Computed values

Within PBEsol, Co2Ni2SiGe3 [Pm] (under biaxial strain of +1.6% in the (001) plane, other dimensions fixed) is found to have an average DOS within approximately ±0.2 eV of the Fermi level of 0.391 states/eV per atom and a mean in-plane stress σ∥ (positive = tensile) of 6.181 GPa.
NbSnS2Se2 [Cm] was studied in rev-vdW-DF2, where its average DOS within approximately ±0.2 eV of the Fermi level equals 0.454 states/eV per atom.